| Compound | System | Theory | Remark | Lowest unoccupied level of the slab (after the step, with any gaseous product gone, relative to vacuum) [eV] |
|---|---|---|---|---|
| α-cristobalite SiO2(101) at a single-silanol coverage of 4.9 groups/nm² | etch step (*O)3SiH + HF(g) + H2O(g) → (*O)2SiHF + *OH + H2O(g) (HF breaking the Si-O back bond, with H2O as the proton's relay), 1.63 nm² cell | HSE06-D3(BJ)//r²SCAN+rVV10 | - | -1.26 |
| NH2/H-terminated Si(100)-(2×1) (one of each per dimer, all NH2 on the same side of the dimer row) | reaction N-H* + Zr(NMe2)4 → N-Zr(NMe2)3* + HNMe2 (first ligand exchange), 1.18 nm² cell | r²SCAN+rVV10 | its k-points omit Γ, so the gap may be too wide | -2.56 |
| H-Ge(100) surface (2×1, 1 H on each dimer atom) | etch step (*Ge)2(*GeH)GeH + HF(g) + H2O(g) → (*Ge)(*GeH)GeHF + *GeH + H2O(g) (HF breaking the Ge-Ge back bond, with H2O as the proton's relay), 1.28 nm² cell | HSE06-D3(BJ)//r²SCAN+rVV10 | its k-points omit Γ, so the gap may be too wide | -3.62 |